In4Al3As2Sb5 (R3m); MACE-MPA-0 (machine-learned potential); E_f: -0.16 eV atom⁻¹